Computed values

With r2SCAN, we obtain for Mg3CdHgSeTe4 [Cm] a bulk modulus K of 40 GPa. With PBEsol, we obtain for Ti7Mo6 [R-3m] (+1.5% biaxial strain in the (0001) plane) a V/N of 16.5 Å³ per atom. Calculations on Ba3IrO6 [C2/m] with PBEsol yield a computed band-gap energy of 0.00 eV. Calculations on C$_2$ClNO [P$\bar{1}$, #2] (under 1.5 GPa pressure) with HSE06+D3 yield a unit-cell parameter a of 3.858 Å, a length of lattice vector b of 6.561 Å, a lattice constant c of 6.638 Å, a ρ$_{calc}$ of 1.846 g/cm^3, a mean nearest-neighbor separation of 1.279 Å and a shortest C nearest-neighbour distance of 1.152 Å. Calculations on CSi$_7$ [R$\bar{3}$m, #166] with r2SCAN yield a DOS near E$_F$ (about ±0.4 eV) of 0.084 states/eV per atom. With PET-OMat-S (machine-learned potential), we obtain for Ga3Al2N4Sb [Cm] a G$_{VRH}$ of 75.51 GPa, an E$_{Hill}$ of 188.0 GPa, a ν$_{VRH}$ of 0.245, a v$_L$ (polycrystal) of 6.472 km s⁻¹, a polycrystalline transverse sound velocity of 3.762 km s⁻¹ and an elastic Debye temperature θ$_D$ of 519.1 K. With r2SCAN, we obtain for K$_3$TeO$_3$F$_3$ [R3, #146] (-1.5% (0001) biaxial strain) a CBM effective mass of 0.76 m_0. With PET-MAD-S 1.6 (machine-learned potential), we obtain for In$_2$B$_3$P$_4$Sb [Cm, #8] a bulk modulus K of 98 GPa. Calculations on SnRu$_2$Y$_3$ [P4/mmm, #123] with PBEsol yield a min. optical phonon freq. at Γ (imag. as negative) of 67.75 1/cm. With r2SCAN, we obtain for MgY [Pm-3m] (on the lattice of MgLa) a computed band-gap energy of 0.00 eV. Calculations on Sn$_2$Cu$_2$Y [P4/nmm, #129] (+1% (001) biaxial strain) with r2SCAN+D3(BJ)-ATM yield a strain energy per atom of 1.622 meV per atom and an avg. in-plane stress (+ = tension) of 1.317 GPa. With PBEsol, we obtain for CoTa [Pnma, #62] a V/N of 13.9 Å³ per atom. With PBEsol, we obtain for PtTa$_2$SiGe [I4/m, #87] a V/N of 15.3 Å³ per atom. With PBEsol, we obtain for CrCo2Ge [Fm-3m] (-1.5% biaxial strain in the (110) plane) an element-resolved orbital moment for the most magnetic element of -0.009 Bohr magnetons and an avg. in-plane stress (+ = tension) of -6.993 GPa. Calculations on Pt$_2$YB$_2$C [I4/mmm, #139] with HSE06 yield a DOS near E$_F$ (about ±0.2 eV) of 0.283 states/eV per atom, a G$_{VRH}$ of 99.21 GPa, an E$_{Hill}$ of 258.8 GPa, an elastic constant C$_{11}$ of 337.3 GPa, an elastic constant C$_{12}$ of 184.8 GPa and an elastic constant C$_{13}$ of 131.2 GPa. Calculations on C$_{18}$H$_{18}$Cl$_2$N$_2$O$_2$ [P$\bar{1}$, #2] (-1% (010) biaxial strain) with SOGGA11 yield a computed E$_g$^dir of 3.248 eV. Measurements on S (orthorhombic, Fddd) find a density of 2.1 g/cm³. With HSE06+D3, we obtain for S [Cmcm] a ρ$_{calc}$ of 2.065 g/cm^3, a mean nearest-neighbor separation of 1.861 Å, a unit-cell parameter a of 9.840 Å, a length of lattice vector b of 5.450 Å, a lattice constant c of 3.845 Å and an average S-site bond length (first coordination sphere) of 1.861 Å. Calculations on Cd$_2$Ni$_3$Pt$_3$ [Pmmm, #47] with r2SCAN yield a formation energy per atom of -0.10 eV/atom. Calculations on AlIn$_3$N$_3$Sb [P3m1, #156] with PET-OMat-S (machine-learned potential) yield a min. optical phonon freq. at Γ (imag. as negative) of 31.91 1/cm. Calculations on TaAsSe [Immm] (on the lattice of TaAsTe) with PBEsol yield a DOS near E$_F$ (about ±0.2 eV) of 0.560 states/eV per atom. With PBEsol, we obtain for GaInLa$_2$C$_2$O$_2$ [P3m1, #156] a V/N of 16.3 Å³ per atom. With LDA, we obtain for Zn$_2$Pu [Fd$\bar{3}$m, #227] a bulk modulus K of 91 GPa. Calculations on Cu$_2$Rh$_5$Mn [I4/mmm, #139] (-0.8% (100) biaxial strain) with HSEsol yield a DOS near E$_F$ (about ±0.2 eV) of 0.672 states/eV per atom, a spin polarization around the Fermi energy of 28.27 % and a maximum spin magnetic moment on a single atom of 4.155 Bohr magnetons. With LDA, we obtain for RuB [Immm, #71] a computed band-gap energy of 0.00 eV. Calculations on Al$_3$Pd$_2$RhY$_2$La [Amm2, #38] with MACE-MPA-0 (machine-learned potential) yield a min. optical phonon freq. at Γ (imag. as negative) of 76.95 1/cm. With HISS+SOC, we obtain for MoTa$_3$N$_2$ [P3m1, #156] (-1.5% (0001) biaxial strain) a computed band-gap energy of 0.00 eV. Calculations on RhAgPtNiAl4 [Pmmm] with HSE12s yield a computed band-gap energy of 0.00 eV. With r2SCAN+rVV10, we obtain for AgRh$_5$ [Cmmm, #65] a formation energy per atom of 0.19 eV/atom. Calculations on Ru$_7$Si$_2$O$_{12}$ [C2/c, #15] (at the lattice parameters of Fe$_7$Si$_2$O$_{12}$) with HSE06 yield a magnetic moment of 0.24 μB/atom. With HSE06+D3, we obtain for C$_4$H$_6$O$_2$ [P2$_1$/c, #14] a computed band-gap energy of 4.84 eV. Calculations on CaBeZn2S4 [I-42m] with r2SCAN yield a median energy of optical transitions of 6.665 eV. With TASK, we obtain for AsCl$_5$ [C2/m, #12] (under 2 GPa pressure) a CBM effective mass of 0.60 m_0.